Calculated properties

DFT-LDA run on TaNbMoS5Se (space group P1) (remark: doubtful: it includes the strain energy of another functional's geometry) finished: enthalpy of formation = -1.1 eV per atom
DFT (PBEsol) run on Sc5P4Se (space group No. 87) finished: enthalpy of formation = -1.6 eV per atom
HSE06 hybrid DFT run on BaScCuTe3 (space group No. 11) finished: enthalpy of formation = -1.4 eV per atom
r2SCAN+rVV10 run on ScMnFe4 (space group No. 216) (remark: doubtful: it includes the strain energy of another functional's geometry) finished: enthalpy of formation = 0.0 eV per atom
r2SCAN+rVV10 run on MnPt5 (space group No. 12) (remark: not the ground state) finished: enthalpy of formation = -0.3 eV per atom
r2SCAN+rVV10 run on Nb2Co3Sn (space group No. 194) finished: enthalpy of formation = 0.0 eV per atom
HSE06 hybrid DFT run on CaLa2Pd (space group No. 62) (remark: doubtful: it includes the strain energy of another functional's geometry) finished: enthalpy of formation = -0.5 eV per atom
r2SCAN meta-GGA run on Cs2HfBr4ClI (space group No. 107) finished: enthalpy of formation = -2.0 eV per atom
DFT (PBEsol) run on HfTiNi2 (space group No. 166) finished: enthalpy of formation = -0.4 eV per atom
PET-MAD-S 1.6 (machine-learned potential) run on SrPtCuAs2 (space group No. 129) finished: enthalpy of formation = -0.7 eV per atom
DFT-LDA run on CaCo2Si2N (space group No. 139) (remark: doubtful: it includes the strain energy of another functional's geometry) finished: enthalpy of formation = -0.9 eV per atom
DFT (PBEsol) run on In2TeMoO8 (space group No. 65) finished: enthalpy of formation = -1.6 eV per atom
MACE-MPA-0 (machine-learned potential) run on MnCu3Te4 (space group P-43m) finished: enthalpy of formation = -0.1 eV per atom
PET-OMat-S (machine-learned potential) run on TaNb7N8 (space group No. 187) finished: enthalpy of formation = -1.1 eV per atom
DFT (PBEsol) run on ZrPt4Au4 (space group No. 139) finished: enthalpy of formation = -0.3 eV per atom
r2SCAN meta-GGA run on ScSb3Se4Te2 (space group No. 8) (remark: doubtful: it includes the strain energy of another functional's geometry) finished: enthalpy of formation = -0.6 eV per atom